Simulation summary

r²SCAN+U+rVV10 gives CuNpBr<sub>6</sub> in C2 a site moments (Cu) of -0.44 μB and a site moments (Np) of 2.90 μB.
r²SCAN+rVV10 shifted to the HSE06 gap predicts that CsKGa2Cl8 in R-3 has a refractive index at 589 nm (across c) of 1.67 and a refractive index at 589 nm (along c) of 1.66.